* CuPtF6 in Cc, monoclinic, temperature: 300 K: r2SCAN percentage ratio of third-order to harmonic forces under classical thermal sampling 17, 4ph percentage of the scattering rate of heat-carrying modes 9, coherence contribution to lattice thermal conductivity in percent 13